First-principles data

orthorhombic HfCoAs in No. 62, H$_\text{i}$ (q = 0), supercell size: 24 atoms, reference: pure elements | r2SCAN | energy of formation: 0.6 eV
triclinic SnSi$_8$C in No. 1, V$_\text{Si}$ (q = 0) (site 8 of 8), supercell size: 30 atoms, reference: pure elements | PBEsol | energy of formation: 3.3 eV
tetragonal Ca$_8$BiSb$_5$ in No. 82, Ca$_\text{i}$ (q = 0), supercell size: 28 atoms, reference: pure elements | MS-PBEl (remark: doubtful: it includes the strain energy of another functional's geometry) | energy of formation: 0.8 eV
triclinic CuBiMo$_2$O$_8$ in No. 1, Bi$_\text{Mo}$ (q = 0) (5-fold site), supercell size: 36 atoms, reference: pure elements | HSE06 | energy of formation: 3.6 eV